Crystal, Space group, Case, Theory, Remark, Result
pristine NiAl(110), -, "C atom (bonded to O and W; one of 4 alike) of intact adsorbed W(CO)6, coverage 1.08 per nm²", RPBE ΔSCF on r2SCAN+rVV10 geometries, "its lab check passed, but had no case like this; at best metastable, as a reacted form is lower", "core-level C 1s binding energy (from the Fermi level, calibrated to one measured line) 286.01 eV"
amorphous Ga-Zn oxide (Ga:Zn = 1:1), -, nearest metal to an H on metal at an O vacancy holding one H (charge +1), r2SCAN, such values missed their lab check; a learned potential made the glass; some sites include a lasting rearrangement of the glass, size of the quadrupole coupling C_Q of ⁶⁷Zn (mean over 4 sites where that is Zn) 16.2 MHz; size of the quadrupole coupling C_Q of ⁶⁷Zn (lowest of 4 sites where that is Zn) 8.1 MHz; size of the quadrupole coupling C_Q of ⁶⁷Zn (highest of 4 sites where that is Zn) 22.8 MHz; scatter (1σ) of the size of the quadrupole coupling C_Q of ⁶⁷Zn (over 4 sites where that is Zn) 6.1 MHz
OH-terminated amorphous HfO2 (6.7 OH nm⁻²), -, "reaction O-H* + Hf(OtBu)4 → O-Hf(OtBu)3* + tBuOH (Hf(OtBu)4 = tetrakis(tert-butoxo)hafnium) at a full inhibitor layer of bis(dimethylamino)dimethylsilane (bound by SiMe2(NMe2)2 + H* → SiC4H12N* + C2H7N; 1.7 per nm²), 1.19 nm² cell", rev-vdW-DF2//r2SCAN+rVV10, "not checked against measurements; a higher saddle may lie on the way; a surface atom is drawn up, over an unknown barrier; an unconfirmed saddle; crowded by its periodic images; one patch of a glass that a learned potential made", activation barrier (from the adsorbed state) 1.64 eV
gas-phase reaction Ge(nPr)Cl3 → GeCl3 + nPr, -, -, CCSD(T)//PBE0-D3(BJ), -, bond dissociation enthalpy at 298 K 332.0 kJ/mol
Cu2O(100) with 5.6×10¹⁴ cm⁻² bridging OH (copper native oxide model), -, "reaction O-H* + MoCl5 → O-MoCl4* + HCl at a full inhibitor layer of aniline (bound by aniline + OH* → C6H6N* + H2O; 4.2 per nm²), less one molecule per cell,, 1.43 nm² cell, gas at 10 Pa", transition-state theory on optB88-vdW//r2SCAN+rVV10, not checked against measurements; an unconfirmed saddle; with estimated vibrations, log10 of the reaction probability per collision (400 °C) -1.1
clean tungsten (110) surface, -, "methoxo(methyl)bis(methylcyclopentadienyl)hafnium adsorbed on a full inhibitor layer of pyridine (bound by pyridine → C5H4N* + ½ H2; 4.7 per nm²), 1.48 nm² cell", r2SCAN+rVV10, -, shortest distance from the molecule's H to an inhibitor's H 2.09 Å; height of the precursor's Hf above the undisturbed layer's top heavy atom 3.6 Å; net Bader charge of the adsorbed molecule 0.01 e
O2 interstitial in amorphous Ga2O3, -, mean over sites beside voids, HSE06 (relaxed in HSE06), "a learned potential made the glass; not checked against measurements, and a related check on crystals missed", transition level below conduction band (0/-2) 1.05 eV; transition level below conduction band (0/-1) 0.92 eV; transition level below conduction band (-1/-2) 1.17 eV
AlN in the NaCl (B1) structure containing 4.17% zinc and 2.08% tantalum on the metal sites, -, "stress-free, one quasi-random Al45Zn2TaN48 cell", PBEsol, not checked against measurements, lattice constant a 4.070 Å
amorphous indium gallium zinc oxide with an atomic ratio of In:Ga:Zn = 1:2:1, -, "Ga atom (bonded to 4 O; to 5 O without the defect; 2.62 Å from the defect) at an O vacancy (charge 0; the missing O was bonded to 3 Ga; nearest metals Ga at 1.5 Å, Ga at 1.7 Å, Ga at 2.6 Å, Ga at 3.4 Å and Zn at 3.4 Å)", HSE06 on r2SCAN geometries, such values missed their lab check; a learned potential made the glass, quadrupole coupling C_Q of ⁷¹Ga -14.4 MHz
ordered ZrSb0.5P0.5, "P6_3/mmc, no. 194", r2SCAN structure, PBEsol + Boltzmann transport with a constant relaxation time, the same calculation in r2SCAN missed its lab check on Hall coefficients for a constant mean free path, ordinary weak-field Hall coefficient at 295 K (negative if electron-like) (field along a) -8.45 ×10⁻¹⁰ m³/C; ordinary weak-field Hall coefficient at 295 K (negative if electron-like) (field along c) -7.63 ×10⁻¹⁰ m³/C; ordinary weak-field Hall coefficient at 295 K (negative if electron-like) (averaged over directions) -8.18 ×10⁻¹⁰ m³/C
gas-phase dissociative ionization e⁻ + Zr(MeCp)Me → Zr(MeCp) + CH3⁺ + 2 e⁻, -, -, r2SCAN-D4//ωB97X-D3(BJ), not checked against measurements; a ground state's spin is unsure, thermochemical threshold energy at 0 K 13.01 eV
"bare α-quartz SiO2(0001), closed by siloxane bridges", -, "reaction BCl3 → BCl2* + Cl* (dissociative adsorption), 1.44 nm² cell", rev-vdW-DF2//r2SCAN+rVV10, r2SCAN+rVV10 missed its lab check on barriers; may be largely strain, activation barrier (from the adsorbed state) 3.39 eV; transition-state energy (relative to the separated reactants) 3.08 eV; reverse barrier 0.40 eV; overall barrier (largest rise from any state to a later one) 3.39 eV